Calculated properties

orthorhombic LaMoN3 (space group Pmc21), +1.6% uniaxial deformation along [010] by PBEsol (remark: without LO-TO splitting) => maximum zone-center phonon frequency (no LO-TO splitting) 903 cm^-1
tetragonal Pd2PtV (space group P4/mmm) by LDA (remark: without LO-TO splitting) => maximum zone-center phonon frequency (no LO-TO splitting) 226 cm^-1
monoclinic CGeSi3Sn5 (space group Cm) by PBEsol (remark: without LO-TO splitting) => maximum zone-center phonon frequency (no LO-TO splitting) 542 cm^-1
cubic CoInTi2 (space group F-43m) by LDA (remark: without LO-TO splitting) => maximum zone-center phonon frequency (no LO-TO splitting) 264 cm^-1